[r²SCAN+rVV10] TaMo2CrN2 (P4mm), neutral N vacancy (next to 4 Cr, 1 Mo and 1 Ta), 24-atom cell, from the pure elements (remark: doubtful): formation energy E_f = 2.69 eV
[HSE06] TaW2B4 (Immm), neutral B vacancy (9-fold site), 35-atom cell, from the pure elements (remark: doubtful: it includes the strain energy of another functional's geometry): formation energy E_f = 0.27 eV
[r²SCAN] LaNi2Al3 (P6/mmm), point defect V_Ni⁰, 54 atoms per supercell, pure elements as reference: formation energy E_f = 1.25 eV
[HSE06] Ir3Ni (P-6m2), point defect Ni_Ir⁰ (next to 9 Ir and 3 Ni), Ir-rich environment, 36 atoms per supercell (remark: doubtful: it includes the strain energy of another functional's geometry): formation energy E_f = -0.31 eV
[SevenNet-0 (machine-learned potential)] Ag2Cu2Al (P3m1), point defect V_Ag⁰ (next to 6 Ag and 6 Cu), 40 atoms per supercell, pure elements as reference: formation energy E_f = 0.83 eV
[r²SCAN] Sc2ZrPd (P4/mmm), point defect V_Sc⁰, 32 atoms per supercell, pure elements as reference: formation energy E_f = 2.39 eV
[PET-OMat-S+D3(BJ) (machine-learned potential)] copper titanate (P-1), point defect Ti_Cu⁰, 30 atoms per supercell, pure elements as reference: formation energy E_f = -6.52 eV
[r²SCAN+D3(BJ)-ATM] NaGeP (P3m1), point defect Kr_i⁰, 72 atoms per supercell, pure elements as reference: formation energy E_f = 2.79 eV
[optB88-vdW] MgLa2Sn8 (P4/mmm), point defect H_i⁰, 33 atoms per supercell, pure elements as reference (remark: doubtful: it includes the strain energy of another functional's geometry): formation energy E_f = 0.58 eV
[PET-OMAD-S (machine-learned potential)] ZrMoSi4C6 (Pmm2), point defect V_Zr⁰, 48 atoms per supercell, pure elements as reference: formation energy E_f = 3.35 eV
[SevenNet-0 (machine-learned potential)] Pb2Ti4O9F2 (C2/m), neutral O vacancy (site 4 of 5), 34-atom cell, from the pure elements: formation energy E_f = 4.96 eV
[PBEsol] Y8SiTe3Se3 (R-3m), neutral Se-on-Te antisite, 30-atom cell, from the pure elements: formation energy E_f = -0.86 eV
[PBEsol] TiVN (P3m1), neutral N vacancy, 27-atom cell, from the pure elements: formation energy E_f = 4.30 eV
[MACE-MPA-0 (machine-learned potential)] SrPd2GeP (I4mm), neutral P-on-Pd antisite, 25-atom cell, from the pure elements: formation energy E_f = 1.52 eV
[r²SCAN] CaBiBS4 (P-1), point defect Ca_i⁰, 28 atoms per supercell, pure elements as reference (remark: doubtful: it includes the strain energy of another functional's geometry): formation energy E_f = -1.60 eV
[BEEF-vdW] Na2CdBr4 (Cmmm), point defect Cd_i⁰, 28 atoms per supercell, pure elements as reference (remark: doubtful: it includes the strain energy of another functional's geometry): formation energy E_f = 1.30 eV